Calculated properties

Ge₀.₇₅Si₀.₂₅/Sn₀.₁₂₅Si₀.₈₇₅, coherently strained to (001)-oriented Si; HSE06 + spin-orbit coupling; conduction band step from Ge0.75Si0.25 to Sn0.125Si0.875: -0.301 eV; valence band step from Sn0.125Si0.875 to Ge0.75Si0.25: 0.292 eV; calculated energy gap of Ge0.75Si0.25: 0.608 eV; calculated energy gap of Sn0.125Si0.875: 0.600 eV